Calculated properties

## melt-quenched amorphous HfO2-TiO2-Y2O3 (32.4 mol% TiO2 and 8.1 mol% Y2O3, balance HfO2)
r²SCAN+rVV10 results
remark: a learned potential made the glass
harmonic heat capacity at 500 K: 0.415 J/(g K)
harmonic heat capacity at 600 K: 0.429 J/(g K)

## melt-quenched amorphous S72Ag21Sb7
r²SCAN+rVV10 results
remark: a learned potential made the glass; its conductivities tend to be high
Cahill-Pohl minimum thermal conductivity at 300 K: 0.41 W/m-K
high-temperature k_min from the Cahill model: 0.42 W/m-K
longitudinal sound velocity: 3.03 km/s
transverse acoustic velocity: 1.52 km/s